{"formula": "tetragonal Ca2Pt4Ga3Al", "sg": "P-4m2", "case": "neutral v_Pt center (site 3 of 3), 30-atom simulation cell, with respect to the elemental phases", "xc": "r²SCAN+SOC", "remark": "doubtful: it includes the strain energy of another functional's geometry", "formation energy [eV]": 2.79}
{"formula": "orthorhombic Y5Pd2Ag", "sg": "Fmmm", "case": "neutral v_Ag center, 32-atom simulation cell, with respect to the elemental phases", "xc": "optB88-vdW", "remark": "doubtful: it includes the strain energy of another functional's geometry", "formation energy [eV]": 1.71}
{"formula": "rhombohedral HgZn2S3", "sg": "R3", "case": "neutral Zn_Hg center (site 1 of 2), 24-atom simulation cell, with respect to the elemental phases", "xc": "MS1", "remark": "doubtful: it includes the strain energy of another functional's geometry", "formation energy [eV]": -1.51}
{"formula": "triclinic Hf5ZrTi2N4", "sg": "P1", "case": "neutral Hf_Ti center, 36-atom simulation cell, with respect to the elemental phases", "xc": "HSE06 hybrid DFT", "remark": "doubtful: it includes the strain energy of another functional's geometry", "formation energy [eV]": 0.18}
{"formula": "cubic TiMnCoGe", "sg": "F-43m", "case": "neutral Co_Ge center, 32-atom simulation cell, with respect to the elemental phases", "xc": "GGA-PBEsol", "remark": "doubtful", "formation energy [eV]": 1.80}
{"formula": "tetragonal Ti3TaRu2", "sg": "P4/mmm", "case": "neutral Ta_Ru center, 24-atom simulation cell, with respect to the elemental phases", "xc": "OFR2", "remark": "doubtful: it includes the strain energy of another functional's geometry", "formation energy [eV]": 2.33}
{"formula": "trigonal Ga4Al4TeSe7", "sg": "P3m1", "case": "neutral v_Se center (site 7 of 7), 48-atom simulation cell, with respect to the elemental phases", "xc": "HSE06+D3(BJ)", "remark": "doubtful: it includes the strain energy of another functional's geometry", "formation energy [eV]": 3.59}
{"formula": "tetragonal Sc2MoO6", "sg": "P4_2/mnm", "case": "neutral v_Mo center, 36-atom simulation cell, with respect to the elemental phases", "xc": "SOGGA", "remark": "doubtful: it includes the strain energy of another functional's geometry", "formation energy [eV]": 13.17}